Simulation summary

LaRhSi2 [Cmcm] was studied in r²SCAN, where its mass per unit volume equals 6.40 g cm⁻³, its signed distance to the hull of all other phases (positive above) equals 5 meV atom⁻¹, its cohesion energy equals 5.66 eV per atom and its Fermi-level density of states equals 0.48 per eV per atom. the triclinic In4Hf3O12(111) surface [P-1] was studied in r²SCAN, where its surface energy equals 0.92 J/m². NaCa4B3N6 [R-3m] was studied in r²SCAN, where its volume per atom equals 14.0 Å^3/atom. Within r²SCAN, the α-silicon nitride(10-10) surface is found to have a surface energy of 3.01 J/m². Experimentally, Si3N4 (phase not stated) has a mean surface energy of 1.8 J/m² (clean powder). Within DD-RSH-CAM with spin-orbit coupling, orthorhombic ZnBeO2 [Pna21] is found to have a calculated E_g^dir − E_g (DD-RSH-CAM) of 0.00 eV. Within GGA-PBEsol, Tl2Ru2O7 [Fd-3m] is found to have a formation energy of -0.95 eV per atom. Within DD-RSH-CAM with spin-orbit coupling, orthorhombic LaBiAl2O6 [Cmc21] is found to have a calculated E_g^dir − E_g (DD-RSH-CAM) of 0.11 eV. Within RPBE, the (010) surface of IrNb3Mo2Te8 [P1] is found to have a H adsorption energy (RPBE) of 0.13 eV, a S adsorption energy (RPBE) of 0.00 eV and a RPBE adsorption energy of H relative to that of S of 0.14 eV. Within r2SCAN+rVV10, K2S [Pnma] is found to have a B_0 of 21 GPa. trigonal In2Ti4N3 [P-3m1] was studied in r²SCAN, where its mass per unit volume equals 6.54 g cm⁻³, its signed distance to the hull of all other phases (positive above) equals 55 meV atom⁻¹, its cohesion energy equals 5.57 eV per atom and its Fermi-level density of states equals 0.44 per eV per atom. rhombohedral YInSe2 [R-3m] was studied in r2SCAN+rVV10, where its mass per unit volume equals 5.34 g cm⁻³, its signed distance to the hull of all other phases (positive above) equals 32 meV atom⁻¹ and its cohesion energy equals 4.59 eV per atom. The (001) surface of tetragonal lanthanum oxytelluride (La2O2Te) [I4/mmm] was studied in r²SCAN, where its surface energy equals 0.70 J/m². Within r²SCAN, MgInI3 [Cmcm] is found to have a volume per atom of 36.3 Å^3/atom. tetragonal LiBeGa4SbAs4 [I-4] was studied in HSEsol, where its total magnetic moment per atom equals 0.00 Bohr magnetons per atom. Within r²SCAN, monoclinic ZrNbS3 [P21/m] is found to have a volume per atom of 19.8 Å^3/atom. Within r²SCAN, tetragonal TaNi2Cu [I4/mmm] is found to have a total magnetic moment per atom of 0.00 Bohr magnetons per atom. monoclinic Mg2BeGa4Al2Te12 [C2] was studied in derived from HSE06, and from the study of doping limits (r2SCAN, against HSE06's band edges), where its width of the Fermi-level window between the doping limits equals 0.67 eV. Within r²SCAN, the spinel HgAl2S4(210) surface is found to have a surface energy of 0.55 J/m². Within r²SCAN, rock-salt zirconium nitride is found to have a mass per unit volume of 7.25 g cm⁻³, a signed distance to the hull of all other phases (positive above) of 16 meV atom⁻¹, a cohesion energy of 7.17 eV per atom and a Fermi-level density of states of 0.32 per eV per atom. In experiments on it, the density is 7.3 g/cm³ (rocksalt, X-ray density) and the cohesive energy is 335 kcal/mol. orthorhombic Y11Ga20SbO48 [F222] was studied in r2SCANh, where its formation energy equals -2.75 eV per atom. Within HSE, orthorhombic rubidium selenide (Rb2Se) [Pnma] is found to have a calculated smallest valence-to-conduction band separation at the same k-point of 2.64 eV. trigonal CsY2CuTe2Se2 [P3m1] was studied in r2SCAN+rVV10, where its calculated energy gap equals 0.90 eV. Within r2SCAN+rVV10, orthorhombic Rb5Gd2Sc3O10 [Cmcm] is found to have a formation energy of -2.96 eV per atom. Within r²SCAN, monoclinic LaScZr2S6 [C2/m] is found to have a total magnetic moment per atom of 0.00 Bohr magnetons per atom.